Simulation summary

At the optB88-vdW//r2SCAN+rVV10 level, the reaction O-H* + Hf(MeCp)2Me2 → O-Hf(MeCp)Me2* + MeCpH (Hf(MeCp)2Me2 = dimethylbis(methylcyclopentadienyl)hafnium) on TiN(111), with a full layer of O in the places of the next N, and H on one O in three (1.62 nm² cell) (remark: not checked against measurements) shows a reaction energy (from the separated reactants to the separated products) of -1.00 eV. According to r2SCAN+rVV10, the reaction Ru(tmm)(CO)3 → Ru(CO)3* + tmm* (Ru(tmm)(CO)3 = tricarbonyl(trimethylenemethane)ruthenium) on bare copper(110) (1.08 nm² cell) (remark: crowded by its periodic images) has a Bader charge of the reacting Ru atom at the transition state of 0.45 e. According to optB88-vdW//r2SCAN+rVV10, the reaction O-H* + Ta(NMe2)5 → O-Ta(NMe2)4* + HNMe2 (Ta(NMe2)5 = pentakis(dimethylamido)tantalum) on disordered RuO2 layer on Ru(0001), with 3.8 OH per nm² (a model of ruthenium's native oxide) (1.57 nm² cell) (remark: r2SCAN+rVV10 missed its lab check on barriers; a structure isn't fully relaxed; its electronic state is in doubt; one patch of a glass that a learned potential made) has an activation barrier (from the adsorbed state) of 0.05 eV and a transition-state energy (relative to the separated reactants) of -2.42 eV. At the transition-state theory on HSE06-D3(BJ)//r2SCAN+rVV10 level, the reaction [C4H9S]* + Ru(tmm)(CO)3 → [C4H9S]Ru(tmm)(CO)2* + CO (Ru(tmm)(CO)3 = tricarbonyl(trimethylenemethane)ruthenium) at a full inhibitor layer of butanethiol (bound by BuSH + F* → C4H9S* + HF; 4.2 per nm²), less one molecule per cell, on amorphous HfO2 bearing 6.7 fluorine atoms per square nanometer (1.19 nm² cell, gas at 10 Pa) (remark: not checked against measurements; an unconfirmed saddle; one patch of a glass that a learned potential made; the slab has a lower form; with estimated vibrations) shows a log10 of the rate constant of the reaction from the adsorbed state in s⁻¹ (250 °C) of -6.4. At the transition-state theory on HSE06-D3(BJ)//r2SCAN+rVV10 level, the reaction Ru(cymene)(chd) → C16H21Ru* + H* (by C-H scission, and then H2O leaves to the gas, taking the surface's OH with it; Ru(cymene)(chd) = (1,3-cyclohexadiene)(p-cymene)ruthenium) on wurtzite-structure (B4) CoO(0001) with 5.7 bridging OH per nm², standing in for the native oxide of cobalt (1.40 nm² cell, gas at 10 Pa) (remark: r2SCAN+rVV10 missed its lab check on sticking probabilities; a lower path may exist; an upper limit; with estimated vibrations) shows a log10 of the net rate per site in s⁻¹, ignoring competing reactions (150 °C) of -6.1, a log10 of the net rate per site in s⁻¹, ignoring competing reactions (250 °C) of -4.7, a log10 of the net rate per site in s⁻¹, ignoring competing reactions (350 °C) of -3.9 and a log10 of the net rate per site in s⁻¹, ignoring competing reactions (450 °C) of -3.6. According to ωB97M-V//r2SCAN+rVV10, the reaction N-H* + Hf(NEtMe)4 → N-Hf(NEtMe)3* + HNEtMe (Hf(NEtMe)4 = tetrakis(ethylmethylamido)hafnium) on amorphous Si3N4 surface with 4.3 F atoms and 4.3 NH groups per nm² (1.16 nm² cell) (remark: not checked against measurements; its edge-sharing tetrahedra may be unusually reactive; one patch of a glass that a learned potential made; the slab has a lower form) has a reaction energy (from the separated reactants to the adsorbed products) of -1.80 eV, a reaction energy (from the separated reactants to the separated products) of -1.12 eV and a desorption energy of the gaseous product of 0.68 eV. According to transition-state theory on rev-vdW-DF2//r2SCAN+rVV10, bis(acetylacetonato)dioxomolybdenum adsorbed on a full inhibitor layer of aniline (bound by aniline → C6H6N* + ½ H2; 2.7 per nm²), less one molecule per cell, on bare tungsten(110) (1.48 nm² cell) (remark: not checked against measurements; with estimated vibrations) has a Arrhenius activation energy of molecular desorption (250 °C) of 4.47 eV, a log10 of the rate constant of molecular desorption in s⁻¹ (150 °C) of -30.4, a log10 of the rate constant of molecular desorption in s⁻¹ (250 °C) of -20.2 and a log10 of the rate constant of molecular desorption in s⁻¹ (350 °C) of -13.3. According to transition-state theory on r2SCAN+rVV10, the reaction Hf(NMe2)4 → Hf(NMe2)3* + NMe2* (Hf(NMe2)4 = tetrakis(dimethylamido)hafnium) at a full inhibitor layer of butylphosphonic acid (bound by BuPO3H2 → PC4H10O3* + ½ H2; 5.4 per nm²) on bare cobalt(0001) (1.47 nm² cell, gas at 10 Pa) (remark: not checked against measurements; a surface atom is drawn up, over an unknown barrier; from a constrained structure, not a true saddle; the top may be a constrained point on the way into the layer; with estimated vibrations) has a log10 of the prefactor of the reaction from the adsorbed state in s⁻¹ (250 °C) of 9.9 and a log10 of the rate constant of the reaction from the adsorbed state in s⁻¹ (250 °C) of -38.1. According to transition-state theory on ωB97M-V//r2SCAN+rVV10, the reaction Ru(tmm)(CO)3 → Ru(tmm)(CO)2* + CO (Ru(tmm)(CO)3 = tricarbonyl(trimethylenemethane)ruthenium) at a full inhibitor layer of 1,3-diisopropylimidazol-2-ylidene (bound by IiPr + H* → C9H17N2*; 0.7 per nm²) on SiOCH, modeled as methylated amorphous SiO2 with 2.8 Si-CH3 and 1.4 OH per nm² (1.45 nm² cell, gas at 10 Pa) (remark: not checked against measurements; from a constrained structure, not a true saddle; one patch of a glass that a learned potential made; the slab may have a lower form; with estimated vibrations) has a log10 of the rate constant of the reaction from the adsorbed state in s⁻¹ (250 °C) of -11.7. At the transition-state theory on r2SCAN+rVV10 level, the reaction HfCl4 → HfCl3* + Cl* at a full inhibitor layer of aniline (bound by aniline + OH* → C6H6N* + H2O; 3.3 per nm²), less one molecule per cell, on hydroxylated hexagonal La2O3(0001), with 10.0 OH per nm² (1.20 nm² cell, gas at 10 Pa) (remark: not checked against measurements; from a constrained structure, not a true saddle; other bonds change too; the inhibitors move aside, over an unknown barrier; the slab has a lower form; the surface has many forms, and lower ones may exist; with estimated vibrations) shows a log10 of the net rate per site in s⁻¹, ignoring competing reactions (150 °C) of 4.2, a log10 of the net rate per site in s⁻¹, ignoring competing reactions (250 °C) of 4.1 and a log10 of the net rate per site in s⁻¹, ignoring competing reactions (350 °C) of 3.7. At the rev-vdW-DF2//r2SCAN+rVV10 level, the reaction O-H* + Ru(C6H6)(chd) → O-Ru(C6H6)(chd·H)* (Ru(C6H6)(chd) = (benzene)(1,3-cyclohexadiene)ruthenium) on hydroxylated ZrO2(-111) in the monoclinic phase, with 4.5 bridging OH/nm² (1.33 nm² cell) (remark: r2SCAN+rVV10 missed its lab check on barriers; a lower path may exist; the saddle may be that of another motion) shows an activation barrier (from the adsorbed state) of 1.14 eV and a transition-state energy (relative to the separated reactants) of 0.36 eV. According to rev-vdW-DF2//r2SCAN+rVV10, HfCl4 adsorbed on GaN(0001) with 3/4 ML OH and 1/4 ML H2O on the top-layer Ga atoms (1.05 nm² cell) (remark: not checked against measurements; includes a surface proton's move; the polar slab has an unscreened field; the slab has a lower form) has a molecular adsorption energy (negative if bound) of -1.71 eV.